First-principles data

BiCuW2O8 (P-1) by r2SCAN shifted to the HSE06 gap with spin–orbit coupling => calculated absorption onset relative to the band gap 0.10 eV, threshold energy for direct absorption of 10 per micrometer 2.46 eV, coefficient of direct absorption for 589 nm light 1.7 per μm, ideal PCE at 0.5 μm absorber thickness (direct transitions only) 21.1 %